DFT results

Compound; Symmetry; Case; Method; Remark; Result
NiBaCl₅; Immm, No. 71; -; r²SCAN+U+rVV10; -; "energy per unit area required to peel a layer from the bulk 16.1 meV/Å^2; exfoliation energy per atom 74 meV atom⁻¹; monolayer ionization energy 7.51 eV; electron affinity of an isolated layer 7.03 eV"
calcium gallate; Pna2₁, No. 33; point defect Caᵢ; HSE06; further charges may be stable; "double donor level (2+/+) above Ev 4.72 eV; double donor level (2+/+) below Ec 0.15 eV; donor level (+/0) above Ev 4.83 eV; donor level (+/0) below Ec 0.04 eV"
Nb2RhAl3; P63/mmc; (10-11) surface, ending in Nb over NbAl; r²SCAN; -; work function φ 4.00 eV
IGZO; P2/m, No. 10; N(O)-Fᵢ, an ordered alloy; PBE0; "N_O–F_i(+2) can rearrange into a lower defect; N_O–F_i(+1) can rearrange into a lower defect; the host may rearrange around N_O–F_i(+1); N_O–F_i can rearrange into a lower defect"; double donor level (2+/+) above Ev 0.42 eV
rubidium copper trichloride; C2/c, No. 15; (001) surface, Cl-terminated, with Rb beneath, from the bulk band edges; HSE06; -; electron affinity χ 4.28 eV
Ba3MnSn2O9; P-3m1; (10-10) surface, ending in half a plane of O over BaMnO, from the bulk band edges; HSE06; -; electron affinity χ 4.65 eV
ordered Hf₀.₅Zr₀.₅O₂; P1̄, No. 2; point defect Gd(Zr); r²SCAN with HSE06 band edges; -; "ZPL (e⁻ capture at q = 0) 4.61 eV; structural relaxation energy after a defect of charge 0 captures an electron 1.05 eV; average phonon energy for electron capture in charge state 0 49 meV; lower limit on the Huang–Rhys factor for electron capture by a center of charge 0 21.4; classical energy barrier to non-radiative electron capture by the defect in charge state 0 3.00 eV; emission peak energy for radiative electron capture in charge state 0 3.55 eV"
BeGeAsP; Cc, No. 9; (010) surface, GeAs-terminated, with BeP beneath; r²SCAN; -; "lowest empty surface level below the bottom of the conduction band 0.42 eV; mean tensile surface stress (τ11 + τ22)/2 0.6 N/m"